Computed values

With r2SCAN+D3(BJ), we obtain for P(S) in HfSn3S2Se6 (space group P2/m) (on 1 of 4 sublattice sites) a substitution energy of 2.22 eV.

Calculations on As substituting for Se in Mg3CdSe4 (space group P-43m) (1 in 16) with MACE-MPA-0 (machine-learned potential) yield a substitution energy of 1.83 eV.

With r2SCAN+SOC, we obtain for Bi(Se) in Nb2Pt3S8Se2 (space group P-3m1) (on 1 of 6 sublattice sites) (remark: doubtful: it includes the strain energy of another functional's geometry) a substitution energy of 0.89 eV.

With PET-MAD-S 1.6 (machine-learned potential), we obtain for In substituting for Sn (site 4 of 5) in AuCu6Sn5 (space group Pm) (1 in 10) (remark: doubtful: it relaxed to a cell whose proportions differ from the given one's by over 8%) a substitution energy of -0.14 eV.

With PBEsol, we obtain for F(O) (next to 1 Ga and 1 Nb) in Ba2GaNbO6 (space group P4/mmm) (on 1 of 24 sublattice sites) a substitution energy of -0.81 eV.

Calculations on Lu substituting for Mg (2-fold site) in MgB7 (space group C2/m) (1 in 8) with PET-OMat-S+D3(BJ) (machine-learned potential) yield a substitution energy of -1.77 eV.

Calculations on Al(B) in SrIr2B2 (space group Fddd) (on 1 of 12 sublattice sites) with HSE06 yield a substitution energy of 0.61 eV.

With SOGGA, we obtain for Cl(S) (5-fold site) in BaLaAgS3 (space group Cmcm) (on 1 of 18 sublattice sites) (remark: doubtful: it includes the strain energy of another functional's geometry) a substitution energy of 0.23 eV.

Calculations on O(B) in CrB4 (space group Immm) (on 1 of 24 sublattice sites) with HSE06 (remark: doubtful: it includes the strain energy of another functional's geometry) yield a substitution energy of 1.91 eV.

With r2SCAN, we obtain for Si(Ga) in In2GaP2As (space group I-4m2) (on 1 of 5 sublattice sites) a substitution energy of 1.59 eV.

With PBEsol, we obtain for Cu(Ga) in hexagonal YGaO3 (space group P6_3cm) (on 1 of 6 sublattice sites) a substitution energy of 3.98 eV.

With r2SCAN, we obtain for Te substituting for S (site 1 of 7) in Hf3ZrS7Se (space group P3m1) (1 in 28) (remark: doubtful: it includes the strain energy of another functional's geometry) a substitution energy of 1.28 eV.